According to PBEsol ΔSCF on r²SCAN+rVV10 geometries, a Si atom (bonded to 2 C and 2 N, and to N of the surface) of intact adsorbed SiMe2(NMe2)2 on clean β-Si3N4(0001) slab (adsorbate coverage of 0.67 per nm²) (remark: its lab check passed, but had no case like this; the surface is metastable, as it has a lower form; at best metastable, as a reacted form is lower) has a core-level Si 2p3/2 binding energy (from the vacuum level of the adsorbate-free surface, calibrated to one measured line) of 107.69 eV and a core-level Si 2p3/2 binding-energy shift (relative to the substrate's own line) of 0.96 eV.
According to r²SCAN ΔSCF on r²SCAN+rVV10 geometries, a surface Si atom (bonded to 3 Si, and to C of the adsorbate; 1.9 Å below the adsorbate-free surface's top heavy atom) beside reacted C2H2 (turned into C2H2Cl (with Cl from the slab, on Si)) on Si(100)-(2×1) with the dangling bond of every dimer atom saturated by one Cl (adsorbate coverage of 0.85 per nm²) (remark: other products may be lower) has a core-level Si 2p3/2 binding energy (from the vacuum level of the adsorbate-free surface, calibrated to one measured line) of 105.12 eV, a core-level Si 2p3/2 binding-energy shift (relative to the substrate's own line) of 0.20 eV, an initial-state part of the Si 2p3/2 shift (relative to the substrate's own line) of -0.03 eV and a final-state (screening) part of the Si 2p3/2 shift (relative to the substrate's own line) of 0.23 eV.
At the PBEsol ΔSCF on r²SCAN+rVV10 geometries level, a surface Si atom (bonded to 3 C, and to O of the adsorbate; level with the adsorbate-free surface's top heavy atom) beside reacted EtOH (split into C2H5O (on Si) and H (on C)) on bare 4H-SiC(11-20) (adsorbate coverage of 0.93 per nm²) (remark: other products may be lower) shows a core-level Si 2p3/2 binding energy (from the vacuum level of the adsorbate-free surface, calibrated to one measured line) of 105.35 eV and a core-level Si 2p3/2 binding-energy shift (relative to the substrate's own line) of -0.21 eV.
According to HSE06 ΔSCF on r²SCAN+rVV10 geometries, a surface Si atom (bonded to Cl and 2 Ge, and to O of the adsorbate; 2.0 Å below the adsorbate-free surface's top heavy atom) beside reacted RuO4 (split into O2Ru (on Ge and Si), O (on Ge and Si) and O (on Si)) on Cl-terminated Si0.5Ge0.5(100)-(2×1) (one Cl per dimer atom) (adsorbate coverage of 0.82 per nm²) (remark: its lab check passed, but had no case like this; one random arrangement of the alloy; other products may be lower) has a core-level Si 2p3/2 binding energy (from the vacuum level of the adsorbate-free surface, calibrated to one measured line) of 106.72 eV and a core-level Si 2p3/2 binding-energy shift (relative to the substrate's own line) of 1.28 eV.
At the r²SCAN ΔSCF on r²SCAN+rVV10 geometries level, a Si atom (in C4H12NO3Si; bonded to H, O and N, and to O of the surface) of the adsorbed product of the step O-SiH2(NHtBu)* + O3 → O-SiH(NHtBu)(OOOH)* (earlier: SiH2(NHtBu)2 binds at O-H and loses NHtBu as tBuNH2) on SiO2(101) (α-cristobalite, single SiOH: 4.9 nm⁻²) (adsorbate coverage of 0.61 per nm²) (remark: its lab check passed, but had no case like this; the product may have lower forms) shows a core-level Si 2p3/2 binding energy (from the vacuum level of the adsorbate-free surface, calibrated to one measured line) of 107.85 eV, a core-level Si 2p3/2 binding-energy shift (relative to the substrate's own line) of -0.79 eV, an initial-state part of the Si 2p3/2 shift (relative to the substrate's own line) of -0.61 eV and a final-state (screening) part of the Si 2p3/2 shift (relative to the substrate's own line) of -0.18 eV.
At the HSE06 ΔSCF on r²SCAN+rVV10 geometries level, a Si atom (bonded to 2 N and 2 C) of intact adsorbed SiMe2(NMe2)2 on fluorinated (001)-oriented m-HfO2 slab with 7.6 bridge-bonded F atoms per nm² (adsorbate coverage of 0.95 per nm²) (remark: its lab check passed, but had no case like this; one of several forms of this termination; the surface is metastable, as it has a lower form) shows a core-level Si 2p3/2 binding energy (from the vacuum level of the adsorbate-free surface, calibrated to one measured line) of 106.73 eV.